Calculated properties

## hydrogenated amorphous Si network (H12Si108) in which 10% of the atoms are H, one H2O molecule, bottleneck in one glass model, ring made of 10 silicon atoms, centred 1.92 Å from the nearest unperturbed host atom, closest guest–host contact O–Si at 1.86 Å
PBE0-D3(BJ) on r2SCAN+rVV10 geometries results
remark: not checked against measurements; a learned potential made the glass; for the intact gas, which may also react with the glass; the gas is partly an ion, which semilocal DFT favours; a lower path may be missing
barrier to permeation (highest point of the easiest path through the glass, relative to the free gas): 3.21 eV
barrier to diffusion (highest point of the easiest path through the glass, relative to the lowest site): 3.83 eV

## MgO, vacant oxygen site, charge +1, spin 1/2, about Oh symmetry, nucleus: O with 6 Mg at 2.09 to 2.11 Å, 4.65 Å from the atom with the most spin, mean of 12 alike
DD-PBE0 on HSE06 geometries results
isotropic ¹⁷O hyperfine coupling a: -0.97 MHz
axial ¹⁷O hyperfine coupling b (A∥ = a + 2b): -0.12 MHz
quadrupole coupling eQVzz/h of ¹⁷O: -0.06 MHz
net spin on the atom (in its Voronoi cell): 0.001 electrons

## amorphous In-Ga-Zn-O (In:Ga:Zn = 3:1:2), Zn atom (neighbours O at 1.91, 1.92, 1.96 and 2.02 Å; nearest metal In at 3.08 Å), quenched structure 5, no defects
LAK ΔSCF on r2SCAN geometries results
remark: not checked against measurements; a learned potential made the glass
core-level Zn 2p binding-energy shift (relative to its element's mean in the defect-free film): -0.28 eV

## amorphous TiO2 with 4.1 OH per nm², reaction Hf(MeCp)2Me2 → Hf(MeCp)2Me* + Me* (Hf(MeCp)2Me2 = dimethylbis(methylcyclopentadienyl)hafnium), 1.46 nm² cell
optB88-vdW//r2SCAN+rVV10 results
remark: r2SCAN+rVV10 missed its lab check on barriers; a lower path may exist; one patch of a glass that a learned potential made; the saddle may be that of another motion
activation barrier (from the adsorbed state): 0.75 eV
transition-state energy (relative to the separated reactants): -0.68 eV
largest barrier from a minimum on the path itself: 0.92 eV

## adsorbate-free (010) face of NiSi (Miller indices referred to the Pnma cell with b shortest), reaction [C6H5N]H* + HfCl4 → [C6H5N]HfCl3* + HCl at a full inhibitor layer of aniline (bound by aniline → C6H6N* + H*; 2.7 per nm²), A = 1.13 nm² per cell
rev-vdW-DF2//r2SCAN+rVV10 results
remark: not checked against measurements; from a constrained structure, not a true saddle; the slab has a lower form
transition-state energy (relative to the separated reactants): 1.01 eV
activation barrier (from the adsorbed state): 1.99 eV

## reaction Mo(N(CH3)2)4(g) + 2 BH3(g) → Mo(s) + 2 BH2N(CH3)2(g) + 2 CH2NH(g) + 2 CH4(g)
RPBE//rev-vdW-DF2 results
remark: this method missed its lab check, putting depositions too far uphill
electronic reaction energy: -4.59 eV
reaction free energy with each gas at 1 bar (200 °C): -6.67 eV
reaction free energy with each gas at 1 bar (300 °C): -7.10 eV
reaction free energy with each gas at 1 bar (400 °C): -7.52 eV

## reaction Al(dmap)(CH3)2* → Al(dmap)(CH3)* + CH3* on Al-terminated θ-CuAl2(001), dmap: 1-dimethylamino-2-propoxide
harmonic transition-state theory on rev-vdW-DF2 results
remark: this method missed its lab check on barriers
log10 of the forward rate constant in s⁻¹ (200 °C): 8.5
log10 of the forward rate constant in s⁻¹ (300 °C): 9.1
log10 of the forward rate constant in s⁻¹ (400 °C): 9.6
log10 of the backward rate constant in s⁻¹ (300 °C, per site at unit coverages): 7.3
log10 of the reaction probability per collision from the gas (300 °C): 0.0

## single gas-phase pair of neutral Kr and Bi atoms, lowest state found, head-on (180° c.m. scattering), c.m. energies
scalar-relativistic r2SCAN results
remark: not checked against measurements; lacks spin-orbit coupling, which matters here
distance of closest approach (at 1 eV): 2.793 Å
distance of closest approach (at 3 eV): 2.337 Å
distance of closest approach (at 10 eV): 1.924 Å
distance of closest approach (at 30 eV): 1.600 Å
distance of closest approach (at 100 eV): 1.262 Å

## gaseous RuF5, name: ruthenium pentafluoride
B2GP-PLYP-D3(BJ)//ωB97X-D3(BJ) results
remark: not checked against measurements
vertical ionization energy: 12.34 eV
adiabatic ionization energy: 11.98 eV
vertical electron affinity: 3.94 eV

## 12.5 cat% Al-doped polar orthorhombic HfO2 (Pca21) with charge-compensating vacancies on 3.12% of the oxygen sites and dopants sequentially filling neighboring cation layers perpendicular to the c axis, supercell of Hf28Al4O62, σ_ij = 0 for all components
r2SCAN+rVV10 results
density: 9.691 g/cm³
effective polar phonon frequency: 298 cm-1

## Si, carbon–vacancy pair, charge +1, spin 1/2, about C3v symmetry, nucleus: Si with 4 Si at 2.35 to 2.41 Å, 3.75 Å from the atom with the most spin, mean of 6 alike
PBEsol on HSE06 geometries results
remark: sensitive to the k-mesh
net spin on the atom (in its Voronoi cell): 0.010 electrons

## SiO2, recoil event initiated on the oxygen sublattice, alpha-quartz lattice, 180-atom simulation box at 0 K, [0.45 0.55 -1 -0.62] recoil from a site 2-fold coordinated by Si, 48° off head-on with a bonded neighbor, O atom 4.5 Å along and 0.6 Å off the launch line
r2SCAN molecular dynamics results
greatest kinetic energy of any other atom (after a recoil of 11.9 eV): 1.3 eV
greatest kinetic energy of any other atom (after a recoil of 14.3 eV): 1.5 eV
greatest kinetic energy of any other atom (after a recoil of 17.2 eV): 1.9 eV
greatest kinetic energy of any other atom (after a recoil of 20.6 eV): 2.3 eV
greatest kinetic energy of any other atom (after a recoil of 22.6 eV): 2.4 eV
greatest kinetic energy of any other atom (after a recoil of 24.8 eV): 3.7 eV

## cluster of 2 Au atoms on a single layer of 1T-HfS2, lowest-energy geometry found, no chemical reaction with the support
HSE06+D3(BJ)//r2SCAN+rVV10 results
remark: the same calculation in r2SCAN+rVV10 missed its lab check
binding energy per atom against free atoms (positive if bound): 1.83 eV

## Σ3 (11-1)/(-1-15)[1-10] asymmetric tilt grain boundary in rock-salt TaC
DFT-r2SCAN results
shortest C-C distance: 1.52 Å
shortest C-Ta distance: 2.01 Å
shortest Ta-Ta distance: 2.90 Å

## amorphous carbon hydrogenated to 36 at.% H (model composition C96H54), one triplet O2 molecule, TS geometry, diffusion bottleneck of a single cell, 21-atom C ring, center 1.44 Å from the nearest atom of the guest-free host, shortest contact d(O–H) = 1.94 Å
r2SCAN+rVV10 results
remark: the glass is a bond-switching model; the search can miss sites where the gas takes an electron or reacts
Bader charge of the molecule: -0.14 e
share of the free molecule's spin that stays on it: 0.93
bond length in the molecule: 1.235 Å
largest displacement of an atom of the glass: 0.66 Å
strain energy of the glass: 0.46 eV

## beta-Si3N4 (space group P63/m), interstitial Hf, in the lowest form on its migration path
DFT-r2SCAN results
remark: the supercell may bias an open shell's anisotropy; not checked against measurements
lowest principal value of the elastic dipole (positive if it expands the crystal) (charge +2, Fermi level at the valence band top): 6.2 eV
middle principal value of the elastic dipole (positive if it expands the crystal) (charge +2, Fermi level at the valence band top): 8.7 eV
highest principal value of the elastic dipole (positive if it expands the crystal) (charge +2, Fermi level at the valence band top): 8.7 eV

## gas-phase ion-pair formation e⁻ + MoO2(OMe) → MoO2⁻ + OCH3⁺ (rearranged) + e⁻
PBE0-D3(BJ)//ωB97X-D3(BJ) results
remark: not checked against measurements
thermochemical threshold energy at 0 K: 9.59 eV

## gas-phase dissociation AsHMe2⁺ → AsHMe + CH3⁺
ωB97M-V//ωB97X-D3(BJ) results
remark: not checked against measurements
dissociation energy at 0 K: 4.05 eV

## a-HfO2/a-InGa3Zn2O8 stack, mean line of the regular O atoms inside the amorphous HfO2 in a stack
PBEsol on HSE06 geometries results
remark: one small model of the interface
standard deviation over atoms of the initial-state O 1s shift: 0.21 eV

## monoclinic HfO2, phosphorus replacing oxygen, charge +2, spin 1/2, on the O site with 3 Hf at a mean 2.08 Å, about C1 symmetry, nucleus: Hf with 6 O at 2.03 to 2.27 Å and 1 P at 2.82 Å, 2.82 Å from the atom with the most spin
PBEsol on HSE06 geometries results
remark: this charge is never the stable one; the isotropic part lacks core polarization
isotropic ¹⁷⁷Hf hyperfine coupling a: 51.3 MHz
axial ¹⁷⁷Hf hyperfine coupling b (A∥ = a + 2b): 8.37 MHz

## L12 Pt3Ag, no grain boundaries, completely diffuse surface scattering, orientation average
PBEsol + a Boltzmann size-effect model results
remark: not checked against measurements; its bulk resistivity comes from a calculation that missed its lab check
thin-film resistivity at 295 K (5 nm thick): 14.8 μΩ cm
thin-film resistivity at 295 K (10 nm thick): 11.4 μΩ cm
thin-film resistivity at 295 K (20 nm thick): 9.47 μΩ cm
thin-film resistivity at 295 K (50 nm thick): 8.29 μΩ cm

## amorphous In-Ga-Zn-O (In:Ga:Zn = 1:3:2), O atom (bonded to 2 Ga and 1 Zn; 3.24 Å from the defect) at an O vacancy holding one H (charge +1; as H on metal; the missing O was bonded to 1 In, 1 Ga and 1 Zn; nearest metals Zn at 1.8 Å, In at 2.2 Å, Ga at 2.7 Å, Zn at 3.3 Å and Zn at 3.7 Å)
DFT-r2SCAN results
remark: such values missed their lab check; a learned potential made the glass
quadrupole coupling C_Q of ¹⁷O: 4.79 MHz
field-gradient asymmetry η: 0.57

## AlSb, silicon replacing aluminum, +1 charge state, 1 × 10²⁰ defects per cm³, excluding phonon scattering by free carriers
r2SCAN + T-matrix and Boltzmann transport results
remark: this method missed its lab check on dopants that give free carriers
mean phonon-defect scattering rate from the mass change alone (0.5 THz): 5.6e-06 ns⁻¹
mean phonon-defect scattering rate from the mass change alone (1 THz): 0.00011 ns⁻¹
mean phonon-defect scattering rate from the mass change alone (1.5 THz): 0.0012 ns⁻¹
mean phonon-defect scattering rate from the mass change alone (2 THz): 0.0063 ns⁻¹
mean phonon-defect scattering rate from the mass change alone (3 THz): 0.0071 ns⁻¹

## gas-phase BF⁺ production via e⁻ + BF(OH2) → BF⁺ + H2O + 2e⁻
ωB97M-V//ωB97X-D3(BJ) results
remark: not checked against measurements; the neutral has a lower form
thermochemical threshold energy at 0 K: 11.13 eV